Calculated properties

formula; case; functional; remark; adsorption-induced vacuum level shift ΔE_vac (relative to the surface without adsorbate) [eV]
HfO2 (amorphous, 6.7 surface F per nm²); intact adsorbed Ru(EtCp)2, surface concentration Γ = 0.84 nm⁻²; r²SCAN on r²SCAN+rVV10 geometries; "one small patch, and a learned potential made the glass; the surface is metastable, as it has a lower form"; -0.71